crystal; symmetry; case; functional; remark; result
rhombohedral Zn4Be4S5Se3; R3m, #160; -; PET-OMAD-S (machine-learned potential); without LO-TO splitting; top optical phonon 603 cm⁻¹
trigonal Cu3Mg3S4Te2; P3m1, #156; 1 GPa; SCAN; -; calculated band gap 0.0 eV